DFT results

compound & symmetry & functional & result \\
\hline
monoclinic NH$_{4}$VO(PO$_{4}$)·H$_{2}$O & P2$_{1}$ & r2SCAN+U+rVV10 & magnetic moment on the vanadium atom 0.72 Bohr magnetons \\
triclinic C$_{12}$H$_{22}$CoO$_{6}$ & P$\bar{1}$ & hybrid DFT (HSE06) & calculated lowest direct bandgap 3.75 eV \\